Calculations on diffusion of the interstitial H along the Σ5 (310)[001] symmetric tilt grain boundary in CsCl-type RhAl with RPBE (remark: not checked against measurements) yield a segregation energy of the defect from the RhAl lattice interior (negative = trapped at the boundary) of -1.30 eV.